DFT results

Task: estimate the r2SCAN result for Mg4ZnIn5 in P-1.
Answer: bulk modulus 49 GPa